r2SCAN+rVV10 run on t-ZrO₂ (112) slab in vacuum (P42/nmc, 8 cation layers), Miller indices refer to a 3.6 × 3.6 × 5.2 Å cell, 3 O per 37 Å² cell on each surface replaced by 2 F each (remark: not checked against measurements; it may have no barrier to the lower form; only metastable) finished: mean bond length of F bound to 3 cations (inside the film) = 2.29 Å, mean Bader charge of F bound to 3 cations (inside the film) = -0.81 e
r2SCAN+rVV10 run on unsupported (1̄11) nanosheet comprising 8 cationic layers of m-Hf₀.₅Zr₀.₅O₂ (P21/c), interleaved Hf and Zr planes, each face modified by 4 replacement(s) of one O with 2 F per 44 Å² cell (remark: not checked against measurements) finished: mean bond length of F bound to 3 cations (inside the film) = 2.29 Å, mean Bader charge of F bound to 3 cations (inside the film) = -0.79 e
r2SCAN+rVV10 run on t-HfO₂ (001) slab in vacuum (P42/nmc, 6 cation layers), orientation given for a 3.6 × 3.6 × 5.2 Å bulk cell, each surface carrying 2 adsorbed HF per 25 Å² (remark: not checked against measurements; it may have no barrier to the lower form; only metastable) finished: mean bond length of F bound to 3 cations (inside the film) = 2.22 Å, mean Bader charge of F bound to 3 cations (inside the film) = -0.80 e